Simulation summary

As2 La2 Ni1 (#194) | r2SCAN | product of resistivity and electron mean free path along the least favourable axis 124 ×10⁻¹⁶ Ω m²
Na1 S6 Tl3 U2 (#12) | r2SCAN+rVV10 | distance between the nearest uranium and sulfur atoms 2.55 Å | distance between the nearest sodium and sulfur atoms 2.86 Å | distance between the nearest thallium and sulfur atoms 3.16 Å
Ru2 Si1 Zn1 (#63) | r2SCAN | D(EF) 0.82 per eV per atom
Ag1 Au1 Ba1 Si1 Te4 (#5) | r2SCAN + SOC | VB spin splitting 27 meV | conduction band spin-splitting energy 40 meV
La1 O6 Sr2 Ta1 (#14) | r2SCAN | principal component of the electric field gradient at the strontium site -5.48 ×10²¹ V/m² | electric field gradient asymmetry η at the strontium nucleus 0.33 | magnitude of CQ(Sr) 40.5 MHz | position of the highest-frequency peak in the strontium NQR spectrum 6.68 MHz | principal component of the electric field gradient at the lanthanum site 5.52 ×10²¹ V/m² | electric field gradient asymmetry η at the lanthanum nucleus 0.66
B1 Bi2 Ti6 (#189) | r2SCAN | ε1 at 633 nm -1.2 | Im(ε) at 633 nm 18
La2 O2 Pd1 (#139) | r2SCAN | occupation n_5d per La atom 1.3 | La 5d-band center vs. VBM (occupied states) -3.81 eV | occupation n_4f per La atom 0.2 | La 4f-band center vs. VBM (occupied states) -3.28 eV | occupation n_4d per Pd atom 9.5 | Pd 4d-band center vs. VBM (occupied states) -1.83 eV
Bi2 Cu2 Hf1 O4 Se2 (#139) | r2SCAN | ΔE_hull 64 meV per atom | atomisation energy per atom 4.69 eV/atom | volumetric mass density 9.32 g/cc | formation energy E_f calculated with spin–orbit coupling (SOC) -1.419 eV/atom